Simulation summary

clean Ru(0001) surface, HfI4 adsorbed on a full inhibitor layer of butanal (bound by butanal → C4H7O* + ½ H2; 3.8 per nm²), less one molecule per cell,, 1.57 nm² of surface per supercell / transition-state theory on optB88-vdW//r²SCAN+rVV10 (remark: not checked against measurements; with estimated vibrations) / Arrhenius activation energy of molecular desorption (250 °C): 2.23 eV / log10 of the rate constant of molecular desorption in s⁻¹ (150 °C): -8.1 / log10 of the rate constant of molecular desorption in s⁻¹ (250 °C): -3.0 / log10 of the rate constant of molecular desorption in s⁻¹ (350 °C): 0.5
amorphous SiO2 with 4.1 OH per nm², reaction O-H* + SiMe2(tBu)(NMe2) → O-SiMe2(tBu)* + HNMe2 (SiMe2(tBu)(NMe2) = (tert-butyl)(dimethylamino)dimethylsilane), 1.45 nm² cell / r²SCAN+rVV10 (remark: one patch of a glass that a learned potential made; the slab has a lower form) / H-N distance at the transition state (a bond that the reaction forms): 1.04 Å / Si-O distance at the transition state (a bond that the reaction forms): 2.39 Å / O-H distance at the transition state (a bond that the reaction breaks): 1.69 Å / Si-N distance at the transition state (a bond that the reaction breaks): 1.92 Å / lower bound on the transition state's imaginary frequency: 88 cm-1 / zero-point correction to the transition-state energy (relative to the separated reactants): 0.15 eV
pristine TiN(100), tricarbonyl(1,3-cyclohexadiene)ruthenium adsorbed on a full inhibitor layer of acetic acid (bound by AcOH → C2H3O2* + ½ H2; 5.6 per nm²), 1.78 nm² of surface per supercell / r²SCAN+rVV10 (remark: its electronic state is in doubt) / shortest distance from the molecule's C to an inhibitor's H: 2.72 Å / height of the precursor's Ru above the undisturbed layer's top heavy atom: 2.9 Å / net Bader charge of the adsorbed molecule: -0.01 e
H–Si(110) (one Si–H bond per top-layer atom), surface Si atom (bonded to H and 3 Si; level with the surface's top heavy atom; one of 12 alike) / PBEsol ΔSCF on r²SCAN+rVV10 geometries / core-level Si 2p3/2 binding energy (from the vacuum level, calibrated to one measured line): 104.23 eV / core-level Si 2p3/2 binding-energy shift (relative to the substrate's own line): 0.20 eV
the reaction Ir(MeCp)(chd)* → Ir(cyclo[C(CH2)CHCHCHCH])(chd)* + H* on Ir(111) precovered with 7.4 O per nm², 1.61 nm² cell, chd: 1,3-cyclohexadiene / harmonic transition-state theory on optB88-vdW//rev-vdW-DF2 (remark: the same calculation in rev-vdW-DF2 missed its lab check on clean surfaces' barriers; an adsorbed state may be short-lived; the barrier may be too high, as the path starts above the reactants' lowest state; may be too fast, as any rise to the separated fragments isn't counted) / log10 of the forward rate constant in s⁻¹ (200 °C): 0.3 / log10 of the forward rate constant in s⁻¹ (300 °C): 2.5 / log10 of the forward rate constant in s⁻¹ (400 °C): 4.1
the reaction RuCl2* → RuCl* + Cl* on Ru/Si-terminated CsCl-type RuSi(110) / r²SCAN+rVV10//rev-vdW-DF2 (remark: this method puts whole depositions too far uphill) / reaction energy (each species adsorbed separately): 0.65 eV
an isolated pair of neutral Ar and Ni atoms, lowest electronic state found / scalar-relativistic r²SCAN / highest occupied orbital energy (1.1 Å apart): -6.44 eV / highest occupied orbital energy (1.2 Å apart): -5.90 eV / highest occupied orbital energy (1.3 Å apart): -5.43 eV / highest occupied orbital energy (1.4 Å apart): -4.88 eV / highest occupied orbital energy (1.5 Å apart): -4.27 eV / highest occupied orbital energy (1.6 Å apart): -3.83 eV
aqueous cleavage of the Si-N bond of Si(SiH3)(NH2)2-NHSiH3 (a cluster model of silicon-rich nitride) by F⁻, 3 additional explicit water molecules, 1 M etchant, associative mechanism / LC-ωPBE-D3(BJ)/SMD//B3LYP-D4 (remark: this method missed its lab check; the vibrations don't confirm a saddle; ωB97M-V's Si-N barriers are far below those from measured etch rates) / Gibbs energy barrier at 25 °C (largest rise from the reactants or any minimum reached first): 85.4 kJ/mol / log10 of the Eyring rate per bond in s⁻¹ (25 °C, 1 mol/L of etchant): -2.2
O_i in a-In-Ga-Zn-O (In:Ga:Zn = 2:3:1), site where the 0 charge state forms a peroxide anion, each O coordinated to two In, at 2.16 and 2.26 Å for one O and 2.16 and 2.24 Å for the other / DFT-r2SCAN (remark: a learned potential made the glass; not checked against measurements, and a related check on crystals missed; a single hole may be bound too weakly; one site in one model) / transition level below conduction band (0/-1): 1.28 eV / transition level below conduction band (-1/-2): 1.14 eV / transition level above valence band (0/-1): 0.34 eV / transition level above valence band (-1/-2): 0.48 eV
P42/nmc-phase ZrO2 with 12.5% La and 6.25% Ti cation substitution, compensated by vacancies on 3.12% of the O sites, σ = 0, single SQS configuration, Zr26La4Ti2O62 / r²SCAN+rVV10 (remark: the tetragonal cell is distorted, and is tetragonal only on average) / mean Bader charge of La: 2.15 e / mean Bader charge of Zr: 2.69 e / mean Bader charge of Ti: 2.31 e / mean Bader charge of O: -1.34 e
amorphous InGaZnO4, In atom (neighbours O at 2.12, 2.13, 2.18 and 2.24 Å; nearest metal Ga at 2.79 Å; 1.79 Å from the defect) with the most spin in its sphere at an O vacancy holding one H (charge 0; as H on metal; the missing O was bonded to 1 In, 1 Ga and 1 Zn; nearest metals Ga at 1.6 Å, In at 1.8 Å, Ga at 2.6 Å, Ga at 3.5 Å and Ga at 3.6 Å) / LAK on r²SCAN geometries (remark: not checked against measurements; a learned potential made the glass; the structure isn't a minimum in HSE06; the isotropic part lacks core polarization; this form is never the stable one in HSE06) / isotropic ¹¹⁵In hyperfine coupling: 2123 MHz / principal ¹¹⁵In hyperfine value (smallest in size): 2032 MHz / principal ¹¹⁵In hyperfine value (middle in size): 2038 MHz / principal ¹¹⁵In hyperfine value (largest in size): 2298 MHz
gaseous SiCl2I2, name: dichlorodiiodosilane / ωB97M-V//ωB97X-D3(BJ) / I 5p share of the extra electron's orbital in the relaxed anion: 47 % / Si 3s share of the extra electron's orbital in the relaxed anion: 28 % / Si 3p share of the extra electron's orbital in the relaxed anion: 13 % / Cl 3p share of the extra electron's orbital in the relaxed anion: 7 % / root-mean-square radius of the extra electron's orbital in the relaxed anion: 2.6 Å
rutile TiO2, (001) film strained 25% of the way to the lattice of RuO2, space group P42/mnm, the ideal rutile cell's axes a ≤ b, single domain at 0 K and fixed strain / DFT-PBEsol (remark: the same calculation in r2SCAN+rVV10 missed its lab check; undoped rutile TiO2 comes out much too soft) / permittivity between fields of ±1 MV/cm (normal to the film): 370 / polarization induced by 1 MV/cm (normal to the film): 32.64 μC/cm² / energy density stored at 1 MV/cm (normal to the film): 11.55 J/cm³
gas-phase bond fission of SiH2Br yielding SiHBr + H / CCSD(T)//ωB97X-D3(BJ) (remark: not checked against measurements) / bond dissociation energy at 0 K: 2.48 eV
monoclinic HfO2 in P21/c, S on O's site, charge -1, spin 1/2, on the O site with 3 Hf at a mean 2.08 Å, about C1 symmetry, nucleus: Hf with 7 O at 2.05 to 2.26 Å, 5.58 Å from the atom with the most spin / DFT-HSE06 (remark: hardly checked against measurements for such a metal; the orbital term is left out, and may be large; the isotropic part lacks core polarization) / principal ¹⁷⁷Hf hyperfine value (smallest in size): 11.8 MHz / principal ¹⁷⁷Hf hyperfine value (middle in size): 12.5 MHz / principal ¹⁷⁷Hf hyperfine value (largest in size): 12.8 MHz
Al3Ta (211) in I4/mmm, outer planes as cut: Al/Ta/Al/Al at depths of 0.0/0.4/0.8/1.3 Å, axes: 3.8 × 3.8 × 8.6 Å / rev-vdW-DF2 (remark: not checked against measurements) / surface energy (at mid-range chemical potentials): 2.30 J/m2 / surface energy (Al-poor limit): 2.26 J/m2 / surface energy (Al-rich limit): 2.34 J/m2
P at the coincidence interface of Ir(111) with Ti-terminated TiN(111), one solute atom per 1.02 nm², matched at 16:13 surface cells, rotated by 13.9°, TiN strained by 0.8% and 0.8% / DFT-r2SCAN (remark: this method missed its lab check; an idealized interface, with no sites tried inside the TiN; the conductor would break within itself first) / Rice-Wang change in the work of separation per solute atom (negative if embrittling) (solute on the TiN fracture surface): -2.41 eV / change in the work of separation per area (solute on the TiN fracture surface): -0.38 J/m²
wurtzite Al0.67Sc0.33N with Y on 8.33% of the cation sites, (0001) film at 0% biaxial strain, one quasi-random Al28Sc16Y4N48 cell, lowest unconstrained path found for polarization reversal in 48 formula units / DFT (LDA) (remark: not checked against measurements) / switching barrier: 63.6 meV per formula unit
amorphous In-Ga-Zn-O (In:Ga:Zn = 1:2:1), Ga atom (bonded to 4 O; 3.85 Å from the defect) at an O vacancy holding two H (charge +2; as one H on metal and a hydroxyl; the missing O was bonded to 2 In, 1 Ga and 1 Zn; nearest metals Zn at 2.0 Å, Ga at 2.1 Å, In at 2.5 Å, In at 2.9 Å and Ga at 3.2 Å) / HSE06 on r²SCAN geometries (remark: such values missed their lab check; a learned potential made the glass; the sign means little, as η is near 1) / quadrupole coupling C_Q of ⁷¹Ga: 18.4 MHz
fluorinated MgO(111), with 13.1 bridging F per nm², surface Mg atom (bonded to 3 F and 2 O, and to O of the adsorbate; 0.6 Å below the adsorbate-free surface's top heavy atom; one of 3 alike) beside adsorbed atomic O, areal coverage of 1.09 per square nanometer / PBEsol ΔSCF on r²SCAN+rVV10 geometries (remark: its lab check passed, but had no case like this; its calibration, in a metal, may not carry over; a bond of the surface opens) / core-level Mg 2p3/2 binding energy (from the vacuum level of the adsorbate-free surface, calibrated to one measured line): 56.67 eV
elementary step CH3OH* + * → CH2OH* + H* on Mo(111) / r²SCAN+rVV10//rev-vdW-DF2 (remark: not checked against measurements) / reaction energy (each species adsorbed separately): -0.47 eV
non-crystalline HfO2 confined between the (001) faces of two TaN electrodes, N atom (bonded to 5 Ta at 2.20 to 2.24 Å; in the electrode's outer plane) in a stack / r²SCAN ΔSCF (remark: atoms' shifts narrowly missed their lab check; one small model of the interface) / core-level N 1s binding energy (from the Fermi level, calibrated to one measured line): 397.39 eV / core-level N 1s binding-energy shift (relative to the mean line inside the electrode): -0.49 eV
the reaction CH3N(CH2)CH2C(CH2)O* → CH2C(CH2)O* + CH3NCH2* on Cu(111) / optB88-vdW//rev-vdW-DF2 (remark: not checked against measurements) / reaction energy (each species adsorbed separately): -0.01 eV
clean W(110) surface, reaction Hf(OtBu)4 → Hf(OtBu)3* + OtBu* (Hf(OtBu)4 = tetrakis(tert-butoxo)hafnium) at a full inhibitor layer of 3-hexyne (bound by hexyne → C6H9* + ½ H2; 3.4 per nm²), 1.48 nm² of surface per supercell / rev-vdW-DF2//r²SCAN+rVV10 (remark: not checked against measurements; a surface atom is drawn up, over an unknown barrier; from a constrained structure, not a true saddle) / transition-state energy (relative to the separated reactants): 4.88 eV / activation barrier (from the adsorbed state): 5.60 eV / shift of the transition-state energy by the inhibitor (inhibited less uninhibited surface, each at its best site): 7.11 eV